Formula, Space group, Method, Computed bandgap energy [eV]
In3Ni2, P-3m1, PBEsol, 0.00